Simulation summary

PBEsol+DMFT predicts that cubic PdGeTe (F-43m) has a theoretical band-gap energy of 0.00 eV. HSE06 hybrid DFT predicts that CsRbO (F-43m) has a theoretical band-gap energy of 2.69 eV. rVV10 predicts that GaS (R-3m) (+1.5% shear strain between [11-20] and [0001]) has a total energy per atom referenced to zero strain of 0.152 meV atom⁻¹ and a shear stress component of 0.144 GPa. DFT (PBEsol) predicts that hexagonal BaNiCuSi (barium nickel copper silicide) (P63mc) has an elastic modulus C33 of 113.6 GPa, an elastic modulus C44 of 12.77 GPa, a VRH Poisson's ratio of 0.322, a polycrystalline longitudinal sound velocity of 4.338 km s⁻¹, a speed of sound (shear waves, polycrystal) of 2.224 km s⁻¹ and a θ_D from the mean sound velocity of 273.8 K.